Simulation summary

optB86b-vdW predicts that rhombohedral Hg$_{2}$Cd$_{3}$S$_{4}$Se in R3m, #160 (remark: doubtful: it includes the strain energy of another functional's geometry) has an enthalpy of formation of -0.5 eV atom⁻¹.

DFT (PBEsol) gives orthorhombic NbNi$_{2}$ in Cmcm, #63 an enthalpy of formation of -0.3 eV atom⁻¹.

optB88-vdW predicts that monoclinic Ti$_{2}$ZrC in C2/m, #12 (remark: doubtful: it includes the strain energy of another functional's geometry) has an enthalpy of formation of -0.5 eV atom⁻¹.

SevenNet-0 (machine-learned potential) gives monoclinic HfAu$_{4}$Ag in C2/m, #12 an enthalpy of formation of -0.3 eV atom⁻¹.

MACE-MPA-0 (machine-learned potential) predicts that orthorhombic ordered ScAs$_{0.25}$Sb$_{0.75}$ in Cmmm, #65 has an enthalpy of formation of -1.0 eV atom⁻¹.

DFT (PBEsol) gives TiTaGe2 in Pmmm an enthalpy of formation of -0.3 eV atom⁻¹.

WC predicts that tetragonal Hf$_{3}$Ru$_{2}$Cu in P4/mmm, #123 (remark: doubtful: it includes the strain energy of another functional's geometry) has an enthalpy of formation of -0.6 eV atom⁻¹.

SOGGA11 predicts that VGe2 in I4/mmm has an enthalpy of formation of -0.3 eV atom⁻¹.

PET-OMat-S (machine-learned potential) gives trigonal NbTa$_{2}$W$_{3}$ in P-3m1, #164 an enthalpy of formation of -0.1 eV atom⁻¹.

hybrid DFT (HSE06) predicts that monoclinic ordered HgAs$_{1.5}$P$_{0.5}$ in Pc, #7 has an enthalpy of formation of 0.0 eV atom⁻¹.

PBEsol+D3 predicts that trigonal CdSnSeO$_{6}$ in P312, #149 has an enthalpy of formation of -1.0 eV atom⁻¹.

vdW-DF-cx gives tetragonal NaTl$_{2}$NbSe$_{4}$ in I-42m, #121 an enthalpy of formation of -0.7 eV atom⁻¹.